crystal; system; theory; remark; thermodynamic threshold energy at 0 K [eV]
gas-phase dissociative electron attachment e⁻ + SnCl(OMe) → SnCl + OCH3⁻; -; r²SCAN-D4//ωB97X-D3(BJ); not checked against measurements; 1.92
gas-phase EI fragmentation pathway HfFCl + e⁻ → HfF + Cl⁺ + 2e⁻; -; ωB97M-V//ωB97X-D3(BJ); not checked against measurements; 18.01
the gas-phase dissociative electron attachment e⁻ + LaEtCl2 → LaCl2 + C2H5⁻; -; r²SCAN-D4//ωB97X-D3(BJ); not checked against measurements; 2.94
gas-phase dipolar dissociation e⁻ + NbCl₅(CO) → NbCl₅⁻ + CO⁺ + e⁻; -; r²SCAN-D4//ωB97X-D3(BJ); not checked against measurements; 11.26
the gas-phase dissociative electron attachment e⁻ + Ga(O2CH) → Ga⁻ + O2CH; -; B2GP-PLYP-D3(BJ)//ωB97X-D3(BJ); "not checked against measurements; an atom's spin-orbit lowering may be too small"; 4.78
gas-phase DI process e⁻ + CF₃CN → 2e⁻ + CF₃⁺ + CN; parent molecule: trifluoroacetonitrile; B2GP-PLYP-D3(BJ)//ωB97X-D3(BJ); this method's mean absolute error is over its lab check's limit; 13.99
gas-phase ion-pair formation e⁻ + GeMeF3 → GeMeF2⁺ + F⁻ + e⁻; -; CCSD(T)//ωB97X-D3(BJ); not checked against measurements; 10.54
gas-phase F⁺ formation via e⁻ + CF₂=CH → F⁺ + C₂HF + 2e⁻; parent molecule: 2,2-difluorovinyl radical; B2GP-PLYP-D3(BJ)//ωB97X-D3(BJ); not checked against measurements; 19.98
O-atom loss on electron ionization of gaseous IrO₂H (products: Ir(O)H⁺ + O + 2 e⁻); -; B2GP-PLYP-D3(BJ)//ωB97X-D3(BJ); not checked against measurements; 15.73
gas-phase dissociative ionization e⁻ + BBr3(PMe3) → BBr2(PMe3) + Br⁺ + 2 e⁻; -; r²SCAN-D4//ωB97X-D3(BJ); not checked against measurements; 15.57
ion-pair production in the gas phase (e + CF₃CH₂CH₃ → CH₃CHCF₃⁺ + H⁻ + e); parent molecule: 1,1,1-trifluoropropane; PBE0-D3(BJ)//ωB97X-D3(BJ); not checked against measurements; 12.42
the gas-phase dissociative electron attachment e⁻ + WOI2 → WOI + I⁻; -; B2GP-PLYP-D3(BJ)//ωB97X-D3(BJ); not checked against measurements; 0.64
ion-pair production in the gas phase (e + SiHCl₂Br → SiCl₂Br⁺ + H⁻ + e); -; r²SCAN-D4//ωB97X-D3(BJ); not checked against measurements; 10.82
the gas-phase dissociative ionization e⁻ + Ru(C6H6)(C4H6) → Ru(C4H6) + C6H6⁺ + 2 e⁻; ligand: butadiene; PBE0-D3(BJ)//ωB97X-D3(BJ); not checked against measurements; 12.05
the gas-phase ion-pair formation e⁻ + Pb(OH) → Pb⁺ + OH⁻ + e⁻; -; CCSD(T)//ωB97X-D3(BJ); not checked against measurements; 8.07
gas-phase ion-pair formation e⁻ + RuMe → Ru⁺ + CH3⁻ + e⁻; -; r²SCAN-D4//ωB97X-D3(BJ); "not checked against measurements; an atom's spin-orbit lowering may be too small"; 9.87
gas-phase ion-pair formation e⁻ + Ru(allyl)2(CO) → Ru(allyl)(CO)⁺ + allyl⁻ + e⁻; -; ωB97M-V//ωB97X-D3(BJ); not checked against measurements; 9.26
gas-phase dissociative ionization e⁻ + Zr(MeCp)2Me → Zr(MeCp)Me + MeCp⁺ + 2 e⁻; -; B2GP-PLYP-D3(BJ)//ωB97X-D3(BJ); "not checked against measurements; a ground state's spin is unsure"; 12.76
gas-phase ion-pair formation e⁻ + CH2FCH=CH2 → CH2FCHCH⁺ (rearranged) + H⁻ + e⁻; parent molecule: 3-fluoropropene; ωB97M-V//ωB97X-D3(BJ); not checked against measurements; 11.79
gas-phase ion-pair formation e⁻ + FeCpCl(CO)2 → FeCpCl(CO)⁻ + CO⁺ + e⁻; -; PBE0-D3(BJ)//ωB97X-D3(BJ); "not checked against measurements; the double hybrid and the other functionals disagree; a ground state's spin is unsure"; 13.11
gas-phase dissociative ionization e⁻ + C6HF5 → C6HF4⁺ (SMILES Fc1[c]cc(F)c(F)c1F) + F + 2 e⁻; parent molecule: pentafluorobenzene; ωB97M-V//ωB97X-D3(BJ); -; 14.83
gas-phase dissociative electron attachment e⁻ + TiCpMe2 → TiCpMe⁻ + CH3; -; CCSD(T)//ωB97X-D3(BJ); "not checked against measurements; a ground state's spin is unsure"; 2.34
gas-phase ion-pair formation e⁻ + nPrOH → nPr⁺ (rearranged) + OH⁻ + e⁻; parent molecule: 1-propanol; ωB97M-V//ωB97X-D3(BJ); not checked against measurements; 9.36
gas-phase ion-pair formation e⁻ + TaCl4(SMe) → TaCl4⁺ + SMe⁻ + e⁻; -; PBE0-D3(BJ)//ωB97X-D3(BJ); not checked against measurements; 8.18
F-atom loss on electron ionization of gaseous PdF₃ (products: PdF₂⁺ + F + 2 e⁻); -; r²SCAN-D4//ωB97X-D3(BJ); "not checked against measurements; a ground state's spin is unsure"; 13.44
gas-phase dissociative ionization e⁻ + InHMe → InH + CH3⁺ + 2 e⁻; -; r²SCAN-D4//ωB97X-D3(BJ); not checked against measurements; 11.26
ion-pair production in the gas phase (e + SnOF → SnO⁺ + F⁻ + e); -; r²SCAN-D4//ωB97X-D3(BJ); not checked against measurements; 9.46
electron-impact dissociative attachment of NbCl₄(NCO) gas forming NbCl₃(NCO) and Cl⁻; -; B2GP-PLYP-D3(BJ)//ωB97X-D3(BJ); not checked against measurements; -0.37
electron-impact dissociative attachment of AsFBr gas forming AsF and Br⁻; -; B2GP-PLYP-D3(BJ)//ωB97X-D3(BJ); not checked against measurements; -0.54
gas-phase dissociative ionization e⁻ + Mo(NtBu)(OH) → Mo(OH) + NtBu⁺ (rearranged) + 2 e⁻; -; PBE0-D3(BJ)//ωB97X-D3(BJ); not checked against measurements; 10.63
gas-phase dissociative ionization e⁻ + Rh(C5Me5)(CO) → Rh(C5Me5)⁺ + CO + 2 e⁻; -; r²SCAN-D4//ωB97X-D3(BJ); "not checked against measurements; a ground state's spin is unsure"; 7.93
the gas-phase ion-pair formation e⁻ + GeFCl3 → GeCl3⁺ + F⁻ + e⁻; -; ωB97M-V//ωB97X-D3(BJ); not checked against measurements; 10.22